We ran r2SCAN+rVV10 on rhombohedral Cs₂O(0001) on cubic CsCl(110) and found that its work of separation (WoS) is 0.20 J m-2, its shortest interfacial contact distance is 3.73 Å and its potential step due to the interface dipole is 0.26 eV.
When the AlN(112̄0) (wurtzite structure)/Ni(001) interface is calculated with r2SCAN+rVV10 (remark: this method failed its lab check), the interfacial cleavage energy is 2.51 J m-2, the work of adhesion (limited to the metal's work of cohesion) is 2.51 J m-2 and the wetting angle is 98 °.
When hexagonal WC(101̄0) on hcp Tl(101̄0) is calculated with r2SCAN+rVV10, the work of separation (WoS) is 1.61 J m-2, the shortest interfacial contact distance is 2.37 Å and the work function difference (film minus the substrate) is 1.83 eV.
When Pnnm NiSb2(010) on P-3m1 Ta2C(0001) is calculated with r2SCAN+rVV10, the work of separation (WoS) is 2.85 J m-2, the shortest interfacial contact distance is 2.61 Å and the work function difference (film minus the substrate) is -0.37 eV.